{"formula": "orthorhombic Br12Ca2HfTh", "sg": "Pmm2", "xc": "r²SCAN+D3(BJ)", "ΔE_f [eV per atom]": -2.1}
{"formula": "monoclinic ordered GaTe0.25S0.75", "sg": "Cm", "case": "2D form, 2 layers", "xc": "HSE06+D3", "cleavage energy [J m-2]": 0.2}
{"formula": "triclinic Cr9Li2Si16", "sg": "P1", "case": "close pair", "xc": "r²SCAN+rVV10", "net spin magnetic moment per cell [μ_B]": 6, "highest spin magnetic moment among all atomic sites [μ_B]": 1.345}
{"formula": "tetragonal Ir2SbY5", "sg": "I4/mcm", "xc": "SCAN", "remark": "doubtful: it includes the strain energy of another functional's geometry", "ΔE_f [eV per atom]": -1.0}
{"formula": "LiLaRhSi2", "sg": "F222", "xc": "r²SCAN+SOC", "cell volume per atom [A^3/atom]": 18}
{"formula": "monoclinic ordered In0.375Ga0.5Al0.125Sb", "sg": "Pm", "case": "Se atom occupying a Sb lattice site (SeSb) (site 1 of 8), 1 in 16", "xc": "hybrid DFT (HSE06)", "remark": "doubtful: it includes the strain energy of another functional's geometry", "energy of substitution [eV]": 0.0}
{"formula": "(010)-oriented monoclinic AgPdSr2 surface", "sg": "P21/m", "case": "4.6 Å film", "xc": "PET-OMat-S (machine-learned potential)", "γ_surf [J m-2]": 0.5}
{"formula": "tetragonal ordered Cs0.5K0.5MgSb0.25As0.75", "sg": "I4mm", "xc": "DFT (LDA)", "remark": "doubtful: it includes the strain energy of another functional's geometry", "mixing energy relative to CsKMg2Sb2 and CsKMg2As2 in the P4mm structure [meV per atom]": 12.55}
{"formula": "rhombohedral Al7As4P3", "sg": "R3m", "case": "neutral Al vacancy (VAl) (site 5 of 7), 42-atom cell", "xc": "DFT (r2SCAN)", "average displacement of first-nearest-neighbor atoms away from the defect site [Å]": -0.096, "greatest distance moved by any host atom [Å]": 0.185}
{"formula": "SrAuBi", "sg": "F-43m", "case": "neutral Au vacancy, 24-atom cell, from the pure elements", "xc": "AM05", "remark": "doubtful: it includes the strain energy of another functional's geometry", "formation energy E_f [eV]": 0.4}
{"formula": "(0001)-oriented rhombohedral InLa4Zn2 surface", "sg": "R-3m", "case": "8.4 Å film", "xc": "hybrid DFT (HSE06)", "N(E) within ~0.2 eV of E_F [states/eV per atom]": 1.211}
{"formula": "Zr2TiGeO8", "sg": "Cmm2", "case": "neutral Zr vacancy (site 2 of 2), 24-atom cell", "xc": "hybrid DFT (HSE06)", "theoretical largest eigenvalue gap in the neighborhood of the Fermi level [eV]": 2.236, "theoretical HOMO-LUMO gap [eV]": 2.236, "net spin magnetic moment per cell [μ_B]": 4, "highest spin magnetic moment among all atomic sites [μ_B]": 0.994}
{"formula": "(110)-oriented orthorhombic palladium monogermanide surface", "case": "7.6 Å film", "xc": "r²SCAN+SOC", "WF [eV]": 4.5}
{"formula": "tetragonal Au2In3Sb", "sg": "P-4m2", "xc": "DFT (LDA)", "N(E) within ~0.4 eV of E_F [states/eV per atom]": 0.361}
{"formula": "IrLa2MgO6", "case": "(010)-oriented slab, about 8 Å thick", "xc": "hybrid DFT (HSE06)", "remark": "doubtful", "electron affinity (EA) [eV]": 4.1}
{"formula": "trigonal Ag2P4Sr3Zn2", "sg": "P-3m1", "case": "As atom occupying a P lattice site (AsP) (3-fold site), 1 in 12", "xc": "DFT-PBEsol", "N(E) within ~0.4 eV of E_F [states/eV per atom]": 0.126}